Computed values

A Ga atom (bonded to 5 O; 3.52 Å from the defect) at an O vacancy holding two H (charge 0; as two H on metals; the missing O was bonded to 1 Ga and 2 Zn; nearest metals Zn at 1.7 Å, Ga at 2.2 Å, Zn at 2.6 Å, Zn at 3.3 Å and Ga at 3.7 Å) in amorphous InGaZnO4 of low density (5.53 g/cm³) was studied in DFT-r2SCAN (remark: not checked against measurements; a learned potential made the glass; includes a lasting rearrangement of the glass; with the core hole its sign may differ), where its Ga 1s XPS binding energy shift (initial-state approximation) referenced to the mean of all Ga sites in the defect-free film equals -0.31 eV and its defect-induced initial-state shift in the Ga 1s binding energy of the same atom equals -0.09 eV.